Simulation summary

wurtzite GaN (space group P63mc), interstitial H next to interstitial N, charge 0, C1 symmetry / DFT-r2SCAN / length of the defect's H-N bond: 1.025 Å / d(H···N) from the defect H to the closest acceptor it faces: 2.106 Å / bond length r(N–N) in the defect center: 1.439 Å / net spin magnetic moment: 0 μ_B